the gas-phase reaction [Ga(NMe2)3]2 → 2 Ga(NMe2)3 by a collision-limit estimate on PBE0-D3(BJ) (remark: not checked against measurements) -> upper bound on log10(k∞/s⁻¹) at 200 °C 3.3, upper bound on log10(k∞/s⁻¹) at 300 °C 6.3, upper bound on log10(k∞/s⁻¹) at 400 °C 8.3
amorphous multicomponent oxide with In, Ga and Zn cations in a mole ratio of 2:3:1, In atom (bonded to 5 O and 1 H; to 6 O without the defect; 1.89 Å from the defect) at an O vacancy holding one H (charge +1; as H on metal; the missing O was bonded to 2 In and 1 Ga; nearest metals Ga at 1.7 Å, In at 2.1 Å, In at 3.3 Å, In at 3.5 Å and Ga at 3.6 Å) by LAK on r2SCAN geometries (remark: such values missed their lab check, which had only other elements; a learned potential made the glass) -> quadrupole coupling constant C_Q of ¹¹⁵In -186 MHz
cyclo[CH(SiH2)CHCHCHCH] adsorbed on Mo/Si-terminated tetragonal MoSi2(110) by optB88-vdW//rev-vdW-DF2 (remark: the same calculation in rev-vdW-DF2 missed its lab check) -> E_form (ref. SiH4(g), CH4(g), H2(g)) 3.88 eV
zircon-type hafnium silicate, lanthanum atom occupying a hafnium lattice site, most stable geometry for each charge state by DD-r2SCAN (remark: the supercell may bias an open shell's anisotropy; not checked against measurements) -> slope of the defect formation energy versus biaxial strain in the (001) plane (tensile positive) for charge state 0 -344 meV/%, strain derivative of the defect formation energy for uniaxial stress along [100] (tensile strain positive), charge state 0, minimum over defect orientations -171 meV/%, maximum ∂E_form/∂ε over orientations, uniaxial tension along [100] with lateral relaxation, charge state 0 -154 meV/%
diamond cubic silicon, interstitial vanadium, charge +1, spin 2, about D2d symmetry, nucleus: Si with 4 Si at 2.33 to 2.35 Å, 4.81 Å from the atom with the most spin, mean of 4 alike by r2SCAN on HSE06 geometries (remark: the ground state is unsure; the isotropic part lacks core polarization) -> Si-29 contact hyperfine constant -5.27 MHz, ²⁹Si dipolar hyperfine coupling T (A∥ = a_iso + 2T) -0.33 MHz
gaseous Y(iPr-fmd)2, name: bis(N,N'-diisopropylformamidinato)yttrium by ωB97M-V//ωB97X-D3(BJ) -> E(cation//cation) − E(cation//neutral) -0.42 eV
oxygen vacancy near the a-Al2O3/a-InGaZn4O7 interface, 1.9 Å into the amorphous Al2O3 from interface 1, total charge +2, reaction: H in the O vacancy + H on a nearby anion → the vacancy + H2 by HISS + transition-state theory with a kT/h prefactor (remark: one path at one site in one model; not checked against measurements) -> log10 k_r (s⁻¹, ZPE-corrected, T = 125 °C) 5.9, log10 k_r (s⁻¹, ZPE-corrected, T = 400 °C) 9.0
gas-phase dissociation TiCpCl⁺ → TiCl + Cp⁺ by ωB97M-V//ωB97X-D3(BJ) (remark: not checked against measurements; unsure, as CCSD(T) disagrees) -> D(0 K) 6.11 eV